Computed values

Task: estimate the r2SCAN result for Nb5Ni (Cmmm, No. 65).
Answer: wavenumber of the lowest-lying optical phonon at the Brillouin zone centre (negative if imaginary) 92.82 cm^-1

Task: estimate the rVV10 result for PF5 (P6_3/mmc, No. 194).
Answer: wavenumber of the lowest-lying optical phonon at the Brillouin zone centre (negative if imaginary) 37.00 cm^-1

Task: estimate the vdW-DF result for Cu3Au-type Pt3In.
Answer: wavenumber of the lowest-lying optical phonon at the Brillouin zone centre (negative if imaginary) 84.45 cm^-1

Q: What does PET-OMat-S (machine-learned potential) give for NaSbTe2 (R3m)?
A: The wavenumber of the lowest-lying optical phonon at the Brillouin zone centre (negative if imaginary) is 70.01 cm^-1.

Q: What does BEEF-vdW give for CaAuSb (P6_3mc, No. 186)?
A: The wavenumber of the lowest-lying optical phonon at the Brillouin zone centre (negative if imaginary) is 41.04 cm^-1.

Q: What does HSE06 give for TiCuZnSn (Pmmm, No. 47)?
A: The wavenumber of the lowest-lying optical phonon at the Brillouin zone centre (negative if imaginary) is 86.19 cm^-1.

Q: What does MEAM (force field) give for omega-Ti (uniaxially strained by -0.75% along [0001])?
A: The wavenumber of the lowest-lying optical phonon at the Brillouin zone centre (negative if imaginary) is 74.33 cm^-1.

Task: estimate the PBEsol result for Hf2N2Se (P6_3/mmc, No. 194).
Answer: wavenumber of the lowest-lying optical phonon at the Brillouin zone centre (negative if imaginary) 53.66 cm^-1, orientationally averaged electronic relative permittivity ε_r,∞ 9.710, orientation-averaged phonon thermal conductivity at 300 K 17.91 W/m-K, 300 K lattice thermal conductivity (LTC) transverse to the c axis 22.04 W/m-K, phonon thermal conductivity along the c-axis at 300 K 9.642 W/m-K and average lattice thermal conductivity of the isotopically pure crystal at 300 K 19.56 W/m-K